Computed values

According to DFT (r2SCAN), LaMgZnNbN<sub>4</sub> (space group P3<sub>1</sub>, no. 144) has a smallest direct gap of the r2SCAN band structure underlying the model of 2.78 eV. At the DFT (r2SCAN) level, AlSeBr (space group P3m1, no. 156) shows a smallest direct gap of the r2SCAN band structure underlying the model of 3.22 eV.